First-principles data

When AgPt [P6₃/mmc, No. 194] is calculated with LDA, the calculated energy band gap is 0.00 eV.
We ran optB88-vdW on SnSc₂Se [R3̄m, No. 166] (remark: doubtful: it relaxed to a cell whose proportions differ from the given one's by over 8%) and found that its E_f is -1.13 eV/atom.
When CaGeTe2 [R-3m] (at 1 GPa) is calculated with HSE06, the calculated energy band gap is 2.09 eV.
When Pt₂ZrSSe₅ [P3m1, No. 156] is calculated with r2SCAN, the DOS within ~0.2 eV of EF is 0.100 states/eV per atom.
We ran SevenNet-l3i5+D3(BJ) (machine-learned potential) on Ga2TaNbO8 [Cm] and found that its volume is 12.8 A^3/atom.
When ordered Sn₂.₅Si₀.₅Pb₂ [R3m, No. 160] is calculated with r2SCAN, the lowest zone-center optical phonon frequency (negative if imaginary) is 15.09 cm^-1.
When Pt₂Zr [Immm, No. 71] (keeping the NbPt₂ lattice) is calculated with PBEsol (remark: without LO-TO splitting), the highest optical phonon frequency at Γ is 215 cm^-1.
When Rb2Na2HfTe4 [C222] is calculated with evGW0@r2SCAN, the calculated energy band gap is 3.72 eV.
When CuRu₄Ti₃ [Pmmm, No. 47] (keeping the Ti₃Ru₄Al lattice) is calculated with HSE06, the calculated energy band gap is 0.00 eV.
When H₃OI [R3m, No. 160] is calculated with rVV10 (remark: doubtful: it relaxed to a cell whose proportions differ from the given one's by over 8%; without LO-TO splitting), the highest optical phonon frequency at Γ is 2807 cm^-1.
We ran r2SCAN on Cd₃Pd₂ [P3̄m1, No. 164] and found that its volume is 19.6 A^3/atom.
When Al₃N₂As [P6₃mc, No. 186] is calculated with r2SCAN, the ρ is 3.682 g/cm3, the mean nearest-neighbor separation is 1.978 Å, the lattice parameter a is 3.370 Å, the cell length c is 16.86 Å and the mean first-shell distance at the Al site is 1.978 Å.
When Ga₂LiRbS₄ [I4̄, No. 82] is calculated with PET-OMAD-S (machine-learned potential), the lowest zone-center optical phonon frequency (negative if imaginary) is 61.24 cm^-1.
We ran r2SCAN+D3(BJ) on MgGeP₂O₈ [C2/m, No. 12] (under uniaxial strain of +2% in the [001] direction) and found that its static dielectric constant κ is 8.7.
We ran HSE12 on rock-salt lead monoselenide [Fm3̄m, No. 225] (+2.4% equibiaxial strain in (110), other strain components zero) and found that its calculated energy band gap is 0.98 eV. As measured, unstrained PbSe (Fm-3m) has a band gap of 0.27 eV (approximate).
We ran r2SCAN on HfTiAu2 [P4mm] (-1.5% biaxial strain in the (001) plane) and found that its DOS within ~0.2 eV of EF is 0.484 states/eV per atom, its average vF is 4.672 10⁵ m/s, its energy difference ΔE with respect to the unstrained lattice is 4.901 meV atom⁻¹ and its average in-plane stress (tensile positive) is -2.886 GPa.
We ran PET-MAD-S 1.6 (machine-learned potential) on AgK₂F₅ [P4/mmm, No. 123] and found that its Hill-averaged shear modulus GH is 4.34 GPa, its VRH-averaged elastic modulus E is 12.27 GPa, its single-crystal elastic constant C11 is 39.05 GPa, its single-crystal elastic constant C12 is 7.13 GPa, its single-crystal elastic constant C13 is 17.67 GPa and its single-crystal elastic constant C33 is 64.72 GPa.
When AlGa₃As₃Sb [Amm2, No. 38] is calculated with PBEsol, the polycrystalline shear wave velocity is 2.766 km s⁻¹ and the elastic-constant Debye temperature TD is 316.4 K.
When Ta2WCO2 [Amm2] is calculated with SCAN (remark: doubtful: it includes the strain energy of another functional's geometry), the E_f is -0.95 eV/atom.
When GaIr₃La₂ [R3̄m, No. 166] is calculated with HISS, the calculated energy band gap is 0.00 eV.
When CaBa₂Sb₂ [P3̄m1, No. 164] (keeping the Ba₂SrSb₂ lattice) is calculated with LDA (remark: doubtful: the gap is so narrow that the bands may be crossed or inverted), the calculated energy band gap is 0.13 eV.
We ran SCAN+rVV10 on SbAlF₆ [R3̄, No. 148] (remark: doubtful) and found that its direction-averaged hole mass mh (harmonic mean) is 3.853 m_0.
We ran GFN1-xTB (tight binding) on AlGa₃PAs₃ [Amm2, No. 38] (remark: without LO-TO splitting) and found that its highest optical phonon frequency at Γ is 328 cm^-1.
We ran PET-MAD-S 1.6 (machine-learned potential) on Zn₂Hg₂Se₃Te [C2, No. 5] and found that its maximum zone-centre vibrational frequency of the computational cell is 210.4 cm^-1.